First-principles data

1. ZrTaC2 (R-3m): r²SCAN, Reuss's bound at 300 K bulk modulus (Reuss bound) at 300 K calculated with r²SCAN 274.7 GPa